DFT results

Crystal, System, Functional, Remark, Result
dissociation of adsorbed MoOI2 into adsorbed MoOI and I on Mo/Si-terminated tetragonal MoSi2(110), -, optB88-vdW//rev-vdW-DF2, the same calculation in rev-vdW-DF2 missed its lab check; the saddle has no imaginary mode on a rigid slab, activation barrier from the adsorbed reactant 0.46 eV
reaction Ir(hfac)(CO)2* → Ir(CO)2* + hfac* on Ir(111) precovered with 11.2 Al per nm², "1.61 nm² cell, hfac: hexafluoroacetylacetonate", RPBE//rev-vdW-DF2, the surface itself rearranges; it may split as it lands; the search may have missed a lower arrangement of the layer; the saddle is mainly another motion than the bond's breaking; further bonds break past the saddle, activation barrier from the adsorbed reactant 0.29 eV
"H abstraction, Mo((CH3)3CN)2(N(CH3)2)2(ads) → Mo((CH3)3CN)2(CH3NCH2)(N(CH3)2)(ads) + H(ads), on Mo(321) with 5.4 Al atoms/nm² preadsorbed", 1.67 nm² cell, r²SCAN+rVV10//rev-vdW-DF2, the same calculation in rev-vdW-DF2 missed its lab check on clean surfaces' barriers, activation barrier from the adsorbed reactant 0.51 eV; energy of the transition state relative to the gas-phase reactant -2.91 eV
the reaction RhF6* → RhF5* + F* on Si-terminated MnP-type RhSi(011) (axes b < a < c) precovered with 3.8 N(CH3)2 per nm², 1.58 nm² cell, r²SCAN+rVV10//rev-vdW-DF2, "the same calculation in rev-vdW-DF2 missed its lab check on clean surfaces' barriers; the layer rearranges into a higher form than its reference, and a lower one may exist", activation barrier from the adsorbed reactant 0.30 eV
dissociation of adsorbed Rh(CH2CHCH2)(CO)2 into adsorbed Rh(CH2CHCH)(CO)2 and H on H-precovered Rh(111) (9.9 H atoms per nm²), 1.01 nm² cell, rev-vdW-DF2, "this method missed its lab check on clean surfaces' barriers; the barrier may be too high, as the path starts above the reactants' lowest state", "activation barrier from the adsorbed reactant 1.15 eV; energy of the transition state relative to the gas-phase reactant -1.89 eV; energy of the transition state less that on the clean surface, both relative to the gas 0.69 eV"
reaction Ru(EtCp)(dmpd)* → Ru(CH3C(CH)CHC(CH2)CH3)(EtCp)* + H* on Ru(10-15) precovered with 5.9 O per nm², "1.69 nm² cell, dmpd: 2,4-dimethylpentadienyl", r²SCAN+rVV10//rev-vdW-DF2, "the same calculation in rev-vdW-DF2 missed its lab check on clean surfaces' barriers; the layer rearranges into a higher form than its reference, and a lower one may exist; the search may have missed a lower arrangement of the layer", "activation barrier from the adsorbed reactant 0.55 eV; energy of the transition state relative to the gas-phase reactant -2.93 eV; energy of the transition state less that on the clean surface, both relative to the gas 1.42 eV"
AlH(CH3)2(ad) → Al(CH3)2(ad) + H(ad) on Al/Ni-terminated NiAl(110) precovered with CH2CHCH2 at 3.2 × 10¹⁴ cm⁻², 0.94 nm² cell, r²SCAN+rVV10//rev-vdW-DF2, the same calculation in rev-vdW-DF2 missed its lab check on clean surfaces' barriers, "activation barrier from the adsorbed reactant 0.24 eV; energy of the transition state relative to the gas-phase reactant -1.84 eV; energy of the transition state less that on the clean surface, both relative to the gas 0.20 eV"
reaction MoO2Br2* → MoO2Br* + Br* on Si-terminated Mo3Si(110) precovered with 7.4 CH3 per nm², 1.35 nm² cell, rev-vdW-DF2, "this method missed its lab check on clean surfaces' barriers; the surface itself rearranges; the layer rearranges into a higher form than its reference, and a lower one may exist; the layer has a lower arrangement that the search missed", activation barrier from the adsorbed reactant 0.64 eV